Simulation summary

Li3Y4AgSe8 (R-3m) by r2SCAN => bulk elastic modulus 48 GPa
Ba1 Bi4 K1 Pt1 Rh3 (P-1), (010)-oriented surface by r2SCAN+rVV10 => surface formation energy 0.72 J/m2
β-sodium metavanadate by r2SCAN+rVV10 => bulk elastic modulus 43 GPa
β-hafnium molybdate by HSE06 => computed VBM–CBM gap 4.38 eV
huttonite (thorium silicate) by HSE06 => computed VBM–CBM gap 6.92 eV
Ag1 La1 Te2 (R-3m) by HSE06 => computed lowest direct bandgap 2.31 eV, computed E_gap with SO coupling 1.58 eV
CoRuSiP (Pmn21) by r2SCAN => net spin moment 0.00 Bohr magnetons per atom
Ba1 Cu1 Si1 (C2/m) by r2SCAN => ΔEf -0.38 eV/atom